{"compound": "monoclinic CuLiO2", "space_group": "P2_1/c", "method": "DFT (r2SCAN)", "Bader charge of O [e]": -1.10}
{"compound": "monoclinic Li2MoO4", "space_group": "C2/c", "method": "DFT (r2SCAN)", "Bader charge of O [e]": -1.15}